## HfWN2 (P-6m2), on the lattice of VWN2
DFT (PBE) results
density of states within about 0.2 eV of the Fermi level: 0.210 states/eV per atom
mean Fermi velocity: 3.135 10⁵ m/s

## Mg2AuIn (Pmm2), -2% biaxial strain in the (010) plane
DFT (PBE) results
density of states within about 0.2 eV of the Fermi level: 0.315 states/eV per atom
mean Fermi velocity: 9.917 10⁵ m/s
mean in-plane stress, positive in tension: -1.536 GPa

## InBSb2 (P3m1), at 1.5 GPa
DFT (PBEsol) results
density of states within about 0.2 eV of the Fermi level: 0.262 states/eV per atom
mean Fermi velocity: 5.235 10⁵ m/s

## ordered Ba0.75Sr0.25 (P63/mmc)
DFT (r2SCAN) results
density of states within about 0.2 eV of the Fermi level: 1.540 states/eV per atom

## YGa3B3 (R3m)
DFT (PBEsol) results
density of states within about 0.2 eV of the Fermi level: 0.293 states/eV per atom

## SnC7 (Cm)
rSCAN results
density of states within about 0.2 eV of the Fermi level: 0.202 states/eV per atom

## SrPt2As2 (P4/nmm)
WC results
density of states within about 0.2 eV of the Fermi level: 0.557 states/eV per atom

## rock-salt LaTe (Fm-3m)
DFT (LDA) results
density of states within about 0.2 eV of the Fermi level: 0.649 states/eV per atom
mean Fermi velocity: 6.867 10⁵ m/s
shear modulus (Hill average): 24.36 GPa
Young's modulus (Hill average): 65.21 GPa
elastic constant C11: 174.4 GPa
elastic constant C12: 13.61 GPa

## Cr2CoGa (Fm-3m), at 3 GPa
RPBE results
density of states within about 0.2 eV of the Fermi level: 1.157 states/eV per atom
mean Fermi velocity: 1.801 10⁵ m/s
spin polarisation near the Fermi level: 63.97 %
largest spin moment on one atom: 2.319 μB

## PtRh4Al5 (P4/m)
PW91 results
density of states within about 0.2 eV of the Fermi level: 0.268 states/eV per atom

## ZrReS2Te2 (P-6m2), at 2 GPa
r²SCAN+rVV10 results
density of states within about 0.2 eV of the Fermi level: 0.891 states/eV per atom

## VCl3 (R-3), at 6 GPa
DFT (LDA) results
density of states within about 0.2 eV of the Fermi level: 0.769 states/eV per atom
spin polarisation near the Fermi level: 100 %
largest spin moment on one atom: 1.615 μB

## Cu3Au-type Pt3Sn, at 2 GPa
DFT (r2SCAN) results
density of states within about 0.2 eV of the Fermi level: 0.279 states/eV per atom
mean Fermi velocity: 3.278 10⁵ m/s
melting point: 1363 K
observed: Pt3Sn (Pm-3m) at ambient pressure: melting point 1406 °C (approximate, congruent, thermal analysis)

## NiPtGeSi (Pm)
DFT (r2SCAN) results
density of states within about 0.2 eV of the Fermi level: 0.251 states/eV per atom

## PbSnAsF (Amm2)
SCAN results
density of states within about 0.2 eV of the Fermi level: 0.319 states/eV per atom
mean Fermi velocity: 5.381 10⁵ m/s

## HfPdNi2Ge2 (P4mm), +1.2% shear strain between [100] and [001]
DFT (PBEsol) results
density of states within about 0.2 eV of the Fermi level: 0.991 states/eV per atom
energy relative to the unstrained cell: 0.103 meV/atom
shear stress: 0.216 GPa

## Nb (Im-3m)
optB88-vdW results
density of states within about 0.2 eV of the Fermi level: 1.559 states/eV per atom
mean Fermi velocity: 5.511 10⁵ m/s
shear modulus (Hill average): 16.77 GPa
Young's modulus (Hill average): 48.72 GPa
elastic constant C11: 242.1 GPa
elastic constant C12: 137.7 GPa
observed: shear modulus 36.7 GPa (bcc), Young's modulus 100 GPa (bcc, 293 K), C11 246 GPa (bcc), C12 134 GPa (single crystal, 298 K, adiabatic)

## CoPdNiSi6 (Imm2), +0.8% uniaxial strain along [010]
DFT (r2SCAN) results
density of states within about 0.2 eV of the Fermi level: 0.141 states/eV per atom
energy relative to the unstrained cell: 0.272 meV/atom
uniaxial stress, positive in tension: 0.815 GPa

## MoC (P63/mmc), on the lattice of MoN
rev-vdW-DF2 results
density of states within about 0.2 eV of the Fermi level: 0.357 states/eV per atom
mean Fermi velocity: 4.032 10⁵ m/s

## Zr3Cu (Pm-3m)
MS2 results
density of states within about 0.2 eV of the Fermi level: 1.264 states/eV per atom
mean Fermi velocity: 2.754 10⁵ m/s

## NiAs-type PtSn, +2% uniaxial strain along [1-100]
PW91 results
density of states within about 0.2 eV of the Fermi level: 0.370 states/eV per atom
mean Fermi velocity: 9.722 10⁵ m/s

## TaWRu3Co3 (P4mm), +1.5% biaxial strain in the (001) plane, other dimensions held
optB88-vdW results
density of states within about 0.2 eV of the Fermi level: 0.932 states/eV per atom
energy relative to the unstrained cell: 11.74 meV/atom
mean in-plane stress, positive in tension: 8.617 GPa

## Na2ZnGe (Cmcm), +3.6% shear strain between [010] and [100]
revPBE results
remark: doubtful
density of states within about 0.2 eV of the Fermi level: 0.083 states/eV per atom

## HfZrNb2Se8, two-dimensional (2D) nanosheet
GFN1-xTB (tight binding) results
density of states within about 0.2 eV of the Fermi level: 1.151 states/eV per atom

## In (Im-3m)
DFT (r2SCAN) results
density of states within about 0.2 eV of the Fermi level: 0.455 states/eV per atom
mean Fermi velocity: 15.64 10⁵ m/s
elastic constant C11: 38.10 GPa
elastic constant C12: 45.36 GPa
elastic constant C44: 6.16 GPa

## TaReSe4 (P-6m2)
DFT (PBE) results
density of states within about 0.2 eV of the Fermi level: 0.681 states/eV per atom
spin polarisation near the Fermi level: 12.79 %
largest spin moment on one atom: 0.421 μB

## MnFeCo4Ni2 (P3m1), +1% biaxial strain in the (0001) plane
DFT (r2SCAN) results
density of states within about 0.2 eV of the Fermi level: 0.630 states/eV per atom
spin polarisation near the Fermi level: -51.87 %
largest spin moment on one atom: 3.123 μB

## MnRh3B2C2 (P-6m2)
DFT (PBE) results
density of states within about 0.2 eV of the Fermi level: 0.285 states/eV per atom

## MoNbS3Se (Pm)
DFT (LDA) results
density of states within about 0.2 eV of the Fermi level: 0.501 states/eV per atom

## Ba2MnFeO6 (P4/mmm), -1.6% uniaxial strain along [100]
DFT (PBEsol) results
density of states within about 0.2 eV of the Fermi level: 0.346 states/eV per atom
spin polarisation near the Fermi level: 58.15 %
energy relative to the unstrained cell: 2.064 meV/atom
uniaxial stress, positive in tension: -3.327 GPa

## K2AuPCl6 (Fm-3m)
DFT (PBEsol) results
density of states within about 0.2 eV of the Fermi level: 0.111 states/eV per atom

## GdO2 (Fm-3m), at 4 GPa
rSCAN results
density of states within about 0.2 eV of the Fermi level: 0.721 states/eV per atom
mean Fermi velocity: 2.586 10⁵ m/s
spin polarisation near the Fermi level: 100 %
largest spin moment on one atom: 6.676 μB